First-principles data

When ZrTiS6 (Pm, #6) is calculated with LDA, the formation energy is -1.29 eV per atom. When TiAu2 (I4/mmm, #139) is calculated with HSE, the formation energy is -0.46 eV per atom. We ran RPA@r2SCAN on Pd5Si (R32, #155) and found that its formation energy is -0.27 eV per atom. We ran HSE on Al4Sb3As (R-3m, #166) and found that its formation energy is -0.05 eV per atom. We ran PBEsol+D3(BJ) on Li2CdSnBr6 (R3) (remark: doubtful: it includes the strain energy of another functional's geometry) and found that its formation energy is -1.33 eV per atom. We ran HSE on MgZn3S2Te2 (R3m, #160) (remark: doubtful: it includes the strain energy of another functional's geometry) and found that its formation energy is -0.89 eV per atom. We ran GGA-PBEsol on Y6Ag3AuIn2 (I4mm, #107) and found that its formation energy is -0.51 eV per atom. When Y10ZnIn (I4/mmm, #139) is calculated with GGA-PBEsol, the formation energy is -0.13 eV per atom.